When a F dopant on an O site in α-quartz silicon dioxide in No. 154 (spin state with total moment 1 μB for defect charge 0 and 0 μB for defect charge -1, metastable form of the defect at charge 0) is calculated with HSE06 (remark: one charge is never the lowest (negative U); it has rearranged away from the named sites; one vibration describes it poorly; such barriers missed their lab check, and real ones can be far lower), the classical thermal barrier for electron capture from the 1D configuration-coordinate model, starting charge state 0 is 0.01 eV, the Marcus barrier for electron capture in charge state 0 is 0.01 eV, the classical barrier for hole capture at charge state -1 (configuration-coordinate diagram) is 1.03 eV and the Marcus hole-capture barrier, q = -1 is 0.27 eV.